Computed values

gaseous Ti(vinyl)(OMe)3, name: trimethoxo(vinyl)titanium | ωB97X-D3(BJ) | r(Ti-C) (center to ligand) 2.074 Å | r(Ti-O) (center to ligand) 1.783 Å | smallest angle subtended at titanium by its carbon and oxygen neighbours 106 deg | largest ∠C–Ti–O 107 deg | smallest oxygen–titanium–oxygen angle 112 deg | θ_max(O–Ti–O) 113 deg
gaseous Ti(iPr)Cl3, name: trichloro(isopropyl)titanium | ωB97X-D3(BJ) | r(Ti-C) (center to ligand) 2.014 Å | r(Ti-Cl) (center to ligand) 2.185 Å | smallest angle subtended at titanium by its carbon and chlorine neighbours 104 deg | largest ∠C–Ti–Cl 105 deg | smallest chlorine–titanium–chlorine angle 113 deg | θ_max(Cl–Ti–Cl) 114 deg